Calculated properties

compound; symmetry; functional; result; experiment
indium gallium oxide InGaO₃; R32, rhombohedral; PBEsol; "lattice parameter a 5.272 Å; c-axis length 13.89 Å; ρ 6.931 g/cm3; average nearest-neighbor distance 2.028 Å; average distance between In and its 6 nearest neighbours 2.176 Å"; -
C38-type AlMnGe; -; PBE; "lattice parameter a 3.892 Å; c-axis length 5.921 Å; ρ 5.724 g/cm3; average nearest-neighbor distance 2.535 Å; shortest interatomic contact 2.528 Å"; a = 3.91, c = 5.943 Å (tetragonal, X-ray diffraction), density = 5.65 g/cm³ (tetragonal)